SrRhAl4Si2 (P4/mmm)
functional: GGA-PBEsol
ratio of the largest to the smallest principal resistivity: 1.74
e-ph-limited resistivity at 300 K, minimised over current direction: 20.81 micro-ohm cm
line resistivity at 8 nm linewidth and 300 K (square cross-section): 41.8 micro-ohm cm

Th2NiC2 (I4/mmm)
functional: GGA-PBEsol
ratio of the largest to the smallest principal resistivity: 1.51
e-ph-limited resistivity at 300 K, minimised over current direction: 21.29 micro-ohm cm
line resistivity at 8 nm linewidth and 300 K (square cross-section): 45.8 micro-ohm cm
Drude scattering time τ at 300 K: 25.5 fs
unscreened plasma energy ħω_p calculated with the PBEsol functional: 2.64 eV
phonon contribution to the electrical resistivity at 77 K (Ziman formula): 2.78 micro-ohm cm

Zr2PbC (P63/mmc)
functional: GGA-PBEsol
ratio of the largest to the smallest principal resistivity: 3.00
e-ph-limited resistivity at 300 K, minimised over current direction: 13.93 micro-ohm cm
line resistivity at 8 nm linewidth and 300 K (square cross-section): 23.9 micro-ohm cm
Drude scattering time τ at 300 K: 11.9 fs
unscreened plasma energy ħω_p calculated with the PBEsol functional: 4.80 eV
phonon contribution to the electrical resistivity at 77 K (Ziman formula): 2.74 micro-ohm cm

Hf2Ge (I4/mcm)
functional: GGA-PBEsol
ratio of the largest to the smallest principal resistivity: 2.70
e-ph-limited resistivity at 300 K, minimised over current direction: 12.78 micro-ohm cm
line resistivity at 8 nm linewidth and 300 K (square cross-section): 18.9 micro-ohm cm
Drude scattering time τ at 300 K: 15.3 fs
unscreened plasma energy ħω_p calculated with the PBEsol functional: 3.81 eV
phonon contribution to the electrical resistivity at 77 K (Ziman formula): 3.81 micro-ohm cm

YbCu2Ge2 (I4/mmm)
functional: GGA-PBEsol
ratio of the largest to the smallest principal resistivity: 1.50
e-ph-limited resistivity at 300 K, minimised over current direction: 7.61 micro-ohm cm
line resistivity at 8 nm linewidth and 300 K (square cross-section): 16.9 micro-ohm cm
Drude scattering time τ at 300 K: 20.6 fs
unscreened plasma energy ħω_p calculated with the PBEsol functional: 4.92 eV
phonon contribution to the electrical resistivity at 77 K (Ziman formula): 1.79 micro-ohm cm

Ba2NiIrI (P-6m2)
functional: GGA-PBEsol
ratio of the largest to the smallest principal resistivity: 5.50
e-ph-limited resistivity at 300 K, minimised over current direction: 74.00 micro-ohm cm
line resistivity at 8 nm linewidth and 300 K (square cross-section): 131.4 micro-ohm cm

AlB2-type TaB2
functional: GGA-PBEsol
ratio of the largest to the smallest principal resistivity: 1.02
e-ph-limited resistivity at 300 K, minimised over current direction: 9.45 micro-ohm cm
line resistivity at 8 nm linewidth and 300 K (square cross-section): 16.3 micro-ohm cm

BaPtSi (P213)
functional: GGA-PBEsol
ratio of the largest to the smallest principal resistivity: 1.00
e-ph-limited resistivity at 300 K, minimised over current direction: 34.20 micro-ohm cm
line resistivity at 8 nm linewidth and 300 K (square cross-section): 79.0 micro-ohm cm
Drude scattering time τ at 300 K: 25.2 fs
unscreened plasma energy ħω_p calculated with the PBEsol functional: 2.38 eV
phonon contribution to the electrical resistivity at 77 K (Ziman formula): 5.61 micro-ohm cm

WH (P63/mmc)
functional: GGA-PBEsol
ratio of the largest to the smallest principal resistivity: 3.70
e-ph-limited resistivity at 300 K, minimised over current direction: 8.30 micro-ohm cm
line resistivity at 8 nm linewidth and 300 K (square cross-section): 13.0 micro-ohm cm
Drude scattering time τ at 300 K: 11.7 fs
unscreened plasma energy ħω_p calculated with the PBEsol functional: 5.09 eV
phonon contribution to the electrical resistivity at 77 K (Ziman formula): 2.31 micro-ohm cm

La2Ir2I (P-6m2)
functional: GGA-PBEsol
ratio of the largest to the smallest principal resistivity: 4.96
e-ph-limited resistivity at 300 K, minimised over current direction: 95.80 micro-ohm cm
line resistivity at 8 nm linewidth and 300 K (square cross-section): 118.6 micro-ohm cm

Ce3BC3 (P4/mmm)
functional: GGA-PBEsol
ratio of the largest to the smallest principal resistivity: 7.11
e-ph-limited resistivity at 300 K, minimised over current direction: 15.74 micro-ohm cm
line resistivity at 8 nm linewidth and 300 K (square cross-section): 31.6 micro-ohm cm
Drude scattering time τ at 300 K: 27.8 fs
unscreened plasma energy ħω_p calculated with the PBEsol functional: 2.82 eV
phonon contribution to the electrical resistivity at 77 K (Ziman formula): 2.02 micro-ohm cm

YRh3C (Pm-3m)
functional: GGA-PBEsol
ratio of the largest to the smallest principal resistivity: 1.00
e-ph-limited resistivity at 300 K, minimised over current direction: 23.62 micro-ohm cm
line resistivity at 8 nm linewidth and 300 K (square cross-section): 174.3 micro-ohm cm

L11 PtCu (R-3m)
functional: GGA-PBEsol
ratio of the largest to the smallest principal resistivity: 1.67
e-ph-limited resistivity at 300 K, minimised over current direction: 2.81 micro-ohm cm
line resistivity at 8 nm linewidth and 300 K (square cross-section): 7.8 micro-ohm cm
Drude scattering time τ at 300 K: 30.6 fs
unscreened plasma energy ħω_p calculated with the PBEsol functional: 7.02 eV
phonon contribution to the electrical resistivity at 77 K (Ziman formula): 0.53 micro-ohm cm

BaZnSi (P63/mmc)
functional: GGA-PBEsol
ratio of the largest to the smallest principal resistivity: 2.78
e-ph-limited resistivity at 300 K, minimised over current direction: 53.31 micro-ohm cm
line resistivity at 8 nm linewidth and 300 K (square cross-section): 84.1 micro-ohm cm
Drude scattering time τ at 300 K: 13.2 fs
unscreened plasma energy ħω_p calculated with the PBEsol functional: 2.34 eV
phonon contribution to the electrical resistivity at 77 K (Ziman formula): 11.49 micro-ohm cm

CeB2 (P6/mmm)
functional: GGA-PBEsol
ratio of the largest to the smallest principal resistivity: 1.31
e-ph-limited resistivity at 300 K, minimised over current direction: 25.41 micro-ohm cm
line resistivity at 8 nm linewidth and 300 K (square cross-section): 36.4 micro-ohm cm
Drude scattering time τ at 300 K: 11.0 fs
unscreened plasma energy ħω_p calculated with the PBEsol functional: 3.84 eV
phonon contribution to the electrical resistivity at 77 K (Ziman formula): 4.90 micro-ohm cm

NiAs-type PtBi (P63/mmc)
functional: GGA-PBEsol
ratio of the largest to the smallest principal resistivity: 1.51
e-ph-limited resistivity at 300 K, minimised over current direction: 9.81 micro-ohm cm
line resistivity at 8 nm linewidth and 300 K (square cross-section): 21.0 micro-ohm cm